Simulation summary

SrPdPO5 (C2/c)
functional: rMS-RPBEl
DOS near E<sub>F</sub> (about ±0.4 eV): 0.460 states/eV per atom

cubic Ni<sub>5</sub>Ti (F-43m, no. 216)
functional: OFR2
DOS near E<sub>F</sub> (about ±0.4 eV): 1.270 states/eV per atom

tetragonal NiPtY<sub>2</sub>C (P4/mmm, no. 123)
functional: r2SCAN meta-GGA
DOS near E<sub>F</sub> (about ±0.4 eV): 0.463 states/eV per atom

tetragonal In<sub>4</sub>SbTe<sub>3</sub> (I4/mmm, no. 139), Br substitutional on Te (site 2 of 2), substituted fraction x = 1/12
functional: OFR2
DOS near E<sub>F</sub> (about ±0.4 eV): 0.366 states/eV per atom